GeBiInTe4, sheet | GGA-PBE | unit-cell edge length a: 4.305 Å | average nearest-neighbor distance: 2.977 Å | geometric thickness (center to center of the outermost atoms): 11.01 Å | minimum first-shell distance around Ge: 2.851 Å | maximum first-shell bond length around germanium: 2.851 Å